Calculations on In2GaP2As (Imm2, No. 44) with PBE+D3(BJ) (remark: without LO-TO splitting) yield a highest phonon wavenumber at q = 0 (without LO–TO splitting) of 357 cm-1.